First-principles data

- hexagonal NiRh2Sn2 (P-6m2, no. 187): r2SCAN density 9.97 g/cm³, energy above competing phases 68 meV/atom, cohesive energy 4.73 eV/atom, states at Fermi level 0.46 per eV per atom
- orthorhombic BaBe4O5 (Cmcm, no. 63): r2SCAN magnetic moment 0.0 μB/atom
- rhombohedral Na2Pb(CO3)2 (R-3, no. 148): r2SCAN volume 13 Å³/atom
- tetragonal Ti4NiBe (P4/mmm, no. 123): r²SCAN+rVV10 density 5.02 g/cm³, energy above competing phases 26 meV/atom, cohesive energy 4.92 eV/atom, states at Fermi level 0.71 per eV per atom
- orthorhombic Tl3FeCl5 (Cmcm, no. 63): r²SCAN+U+rVV10 largest atomic moment 3.53 μB, magnetisation 0.00 T, lead of parallel spins over the best other order -6.1 meV per magnetic atom
- CsSrSb (P4/nmm): r²SCAN+rVV10 density 4.02 g/cm³, cohesive energy 2.84 eV/atom
- Ni2AlSi (Fm-3m): r2SCAN density 6.42 g/cm³, energy above competing phases 45 meV/atom, cohesive energy 4.93 eV/atom, states at Fermi level 0.28 per eV per atom
- cubic MnFeCoNi (F-43m, no. 216): r2SCAN largest atomic moment 3.61 μB, magnetisation 2.35 T, size of the spin polarisation at Fermi level 48 %, lead of parallel spins over the best other order 196.1 meV per magnetic atom [lab value: MnFeCoNi (fcc, Fm-3m): saturation moment per atom = 0.19 μB (as-cast, not at 0 K)]
- CaCuBi (P63mc): r2SCAN bulk modulus 44 GPa
- tetragonal WSeF4 (I4mm, no. 107): r²SCAN+D4 calculated least direct gap 3.29 eV
- Zr2MnCo2Ga (R-3m): r2SCAN density 7.72 g/cm³, energy above competing phases 111 meV/atom, cohesive energy 4.80 eV/atom, states at Fermi level 0.75 per eV per atom
- tetragonal NaInF4 (I41/amd, no. 141): HSE06 magnetic moment 0.0 μB/atom
- monoclinic Na2CrSiSe4 (Pc, no. 7): PBE magnetic moment 0.0 μB/atom
- orthorhombic SrCaMnSb2 (Pna21, no. 33): r2SCAN lead of parallel spins over the best other order -95 meV per magnetic atom
- Rb3GdCl6 (R-3c): r²SCAN+rVV10 (remark: the crystal is unstable) energy of hydrolysis to HCl 0.13 eV per H₂O
- orthorhombic FeClF (Pmmn, no. 59): r²SCAN+rVV10 calculated band gap 1.1 eV